{"compound": "RuCo₅Cu₂", "space_group": "Immm", "system": "+4.5% shear deformation between [001] and [100]", "method": "GGA-PBEsol", "calculated band-gap energy [eV]": 0.0}
{"compound": "Ca₂SnO₄", "space_group": "I4/mmm", "system": "at a pressure of 16 GPa", "method": "HSE", "calculated band-gap energy [eV]": 5.5, "lab value": "Ca2SnO4 (Pbam) at ambient pressure: band gap 5.05 eV"}
{"compound": "Hg5Se4Te", "space_group": "R3m", "system": "+1.5% biaxial strain in the (0001) plane", "method": "HSE", "calculated band-gap energy [eV]": 0.0}
{"compound": "CsBaP", "space_group": "F4̄3m", "method": "HSE", "calculated band-gap energy [eV]": 1.5}
{"compound": "K₆AsBi", "space_group": "P6̄m2", "method": "HSE", "calculated band-gap energy [eV]": 0.5}
{"compound": "SrCdTi2N4", "space_group": "P4mm", "method": "HSE12s", "calculated band-gap energy [eV]": 1.4}
{"compound": "CoAl₃", "space_group": "P6₃/mmc", "system": "uniaxially strained by +1.5% along [0001]", "method": "HSE12s", "calculated band-gap energy [eV]": 0.0}
{"compound": "MnP-type MoAs", "space_group": "Pnma", "system": "uniaxially strained by -0.75% along [010]", "method": "HSEsol", "calculated band-gap energy [eV]": 0.0}